DFT results

ion-pair dissociation of gaseous Mo(N2) into Mo⁻ and N2⁺ by electron impact; B2GP-PLYP-D3(BJ)//ωB97X-D3(BJ) (remark: not checked against measurements); thermochemical threshold Eth(0 K) 15.01 eV
chlorine-terminated Si(110) surface, reaction SiCl2(g) + Cl* → SiCl3* (insertion in a surface bond) at a surface Si atom, 1.25 nm² surface cell; ωB97M-V//r²SCAN+rVV10 with a CCSD(T) cluster correction (remark: not checked against measurements; includes the strain of a crowded layer); activation barrier relative to the adsorbed state 1.41 eV; energy of the transition state above the separated reactants 1.05 eV; Ea,rev 1.98 eV; overall energy barrier (largest rise from any state to a later one) 1.41 eV
wurtzite Al0.75Sc0.25N with Ge on 18.8% of the cation sites and compensating vacancies on 6.25% of the cation sites, stress-free, one quasi-random Al24Sc12Ge9N48 cell, uniform polarization reversal through the layered hexagonal structure; DFT-r2SCAN (remark: not checked against measurements); switching barrier Eb 170.9 meV per formula unit; relative energy of the reversed state (initial state = 0, dopants not redistributed) 9.6 meV per formula unit; Ps = ΔP/2 along the c axis 109.8 μC/cm2
monoclinic HfO2 (P21/c), Si on Hf's site next to interstitial Li, charge -1, C1 symmetry, local vibrational mode: the only one, mainly a stretch of O-Si; RPBE at r²SCAN's lattice (remark: its lab check passed, but had no case like this; may lie within the host's longitudinal optical band); harmonic vibrational frequency 822 1/cm
MeSH adsorbed on bare RuO2(110), coverage 0.85 per nm², reacted: split into CH3S (on Ru) and H (on O), 1 S-H bond opened; rev-vdW-DF2 (remark: the same calculation in r2SCAN+rVV10 missed its lab check; other products may be lower); ΔE_ads, reactive, from the gas phase (exothermic < 0) -2.26 eV
gas-phase dissociation Sn(nBu)Cl2⁺ → SnCl2 + nBu⁺ (rearranged); ωB97M-V//ωB97X-D3(BJ) (remark: not checked against measurements); fragmentation energy at 0 K 0.59 eV
hafnium iodide (HfI4) (C2/c, #15); RPBE//rev-vdW-DF2 (remark: not checked against measurements; has imaginary modes); ΔfG at T = 200 °C, harmonic, referenced to Hf(s) + I2(g) at p(I2) = 1 bar -0.601 eV per atom; ΔfG at T = 300 °C, harmonic, referenced to Hf(s) + I2(g) at p(I2) = 1 bar -0.541 eV per atom; ΔfG at T = 400 °C, harmonic, referenced to Hf(s) + I2(g) at p(I2) = 1 bar -0.481 eV per atom
H-covered Ge(111) with one adatom bound to each topmost Ge, etch step (*Ge)SiI3 + HF(g) + H2O(g) → *GeH + H2O(g) + SiI3F(g) (HF breaking the last Si-Ge back bond, with H2O as the proton's relay), 1.25 nm² surface cell; HSE06-D3(BJ)//r²SCAN+rVV10 (remark: its k-points omit Γ, so the gap may be too wide); theoretical Eg of the thin slab before reaction, surface states included 1.82 eV; E_HOMO (slab, before reaction, vs. vacuum) -5.10 eV; slab conduction band minimum (CBM) including surface states, relative to vacuum, before reaction -3.28 eV; theoretical HOMO–LUMO gap of the thin slab after the step (including surface states, any gaseous product removed) 1.82 eV; E_HOMO − E_vac of the slab (after the step, any gaseous product desorbed) -4.87 eV; bottom of the slab's unoccupied states relative to vacuum at the end of the step, with any evolved gas removed -3.05 eV
amorphous InGaZnO4 (cooled at 3 K/ps), O atom (bonded to 2 In and 1 Ga; 3.92 Å from the defect) at interstitial H (charge -1; as H on metal; nearest metals Zn at 1.7 Å, In at 2.0 Å, Ga at 2.4 Å, Zn at 3.0 Å and Ga at 3.1 Å); DFT-r2SCAN (remark: such values missed their lab check; a learned potential made the glass; usually not the lowest form at this charge; the sign means little, as η is near 1); ¹⁷O NMR quadrupolar coupling parameter C_Q 4.52 MHz; quadrupolar asymmetry 0.98
sublimation 1/2 Al2(C6H9F3NO)2(Me)4(s) → AlC8F3H15NO(g) (C6H9F3NO has SMILES CC(C)(C)N=C([O-])C(F)(F)F), type: molecular crystal, space group: P21/c, Z (primitive): 2, model: ordered (actual crystal disordered); rev-vdW-DF2 (remark: this method missed its lab check on differences between like compounds; this functional's sublimation energies depend on the pseudopotentials); static-lattice sublimation energy 96.1 kJ/mol; latent heat of sublimation at 298 K, estimated by subtracting 2RT from the static energy 91.1 kJ/mol
P21/c monoclinic phase of HfO2 with La dopants at 12.5% of cation sites and charge-neutralizing O vacancies at 3.12% of sites, stress-free, Hf28La4O62 SQS supercell, one configuration; r²SCAN+rVV10; effective number of nearest neighbors of La 6.6; mean bond distance of La to its bonded neighbours 2.392 Å; effective number of nearest neighbors of Hf 6.5; mean bond distance of Hf to its bonded neighbours 2.123 Å; effective number of nearest neighbors of O 3.3; mean bond distance of O to its bonded neighbours 2.137 Å
clean germanium-terminated silicon (001) surface, 2×1, reaction Ge2H6(g) → GeH3* + GeH3* (dissociative adsorption; the two halves go to facing atoms of two dimer rows) at whichever two nearby dimer atoms give the lowest path (bare Ge and bare Ge), 2.36 nm² surface cell; r²SCAN+rVV10 (remark: not checked against measurements); E_ads before reaction (negative = bound) -0.63 eV; product energy referenced to the separated reactants -1.50 eV; reaction energy ΔE, separated reactants → product, at the most favorable site found -2.01 eV